CdP4 (P2_1/c) (temperature: 300) was studied in Boltzmann equation in PET-MAD, on a structure that the potential relaxed and DFT didn't, where its mean phonon thermal conductivity κ_ph at 300 K from the Peierls-Boltzmann equation with a learned interatomic potential equals 1.22 W/(m·K), its largest principal value of the lattice thermal conductivity tensor at 300 K (machine learning interatomic potential, phonon BTE) equals 1.49 W/(m·K), its lattice contribution to the thermal conductivity at 300 K, minimized over direction (Boltzmann equation, ML interatomic potential) equals 0.90 W/(m·K), its ratio of largest to smallest principal lattice thermal conductivity at 300 K from the phonon Boltzmann equation with a machine-learnt potential equals 1.65, its average isotopically pure lattice thermal conductivity at 300 K (BTE, machine-learning potential) equals 1.22 W/(m·K) and its average phonon linewidth as a percentage of frequency at 300 K from a BTE calculation with a machine learning potential (MLP) equals 3.67 %. Within r2SCAN meta-GGA, YZr(100) surface (Pbcm) is found to have a specific surface energy of 0.8 J m⁻².